Simulation summary

Task: estimate the DFT-r2SCAN result for Nb3Mn10Fe2B4 in Immm.
Answer: net spin moment 0.0 Bohr magnetons per atom